PBEsol run on Ba3PtPd4Au4 [P2], 2 + 2 superlattice finished: volume = 20.8 Å³/atom